DFT-r2SCAN gives Rh$_{2}$IrTe$_{6}$ (space group No. 12) a volume per atom of 24.1 Å³ per atom.